Pb2Ge2S3Se (R-3m, No. 166) by GGA-PBEsol (remark: without LO-TO splitting) => maximum zone-center phonon frequency (no LO-TO splitting) 240 1/cm